DFT results

ordered Zr5Al0.5Ga0.5Sn3 in P-31m, no. 162 by LDA -> density of electronic states g(E) within roughly 0.4 eV on either side of the Fermi level 0.630 states/eV per atom
zinc telluride in F-43m, no. 216, +1% equibiaxial strain in (001) by MACE-MPA-0 (machine-learned potential) -> minimum optical phonon frequency ω_min at the Γ point (imaginary modes negative) 162.2 cm⁻¹
1T-PtSe2 in P-3m1, +1.2% biaxial strain in the (0001) plane by vdW-DF-C09 (remark: without LO-TO splitting) -> highest Γ-point phonon frequency 214 cm⁻¹
ordered In0.4Ga0.2Al0.4Sb in R3m, no. 160 by GGA-PBE (remark: doubtful) -> elastic stiffness coefficient c44 21.52 GPa, Poisson's ratio from the Hill-averaged bulk and shear moduli 0.279, Vickers hardness predicted by an empirical model 3.331 GPa, polycrystalline P-wave velocity 3.836 km/s, polycrystalline transverse sound velocity 2.123 km/s, Θ_D (elastic) 220.3 K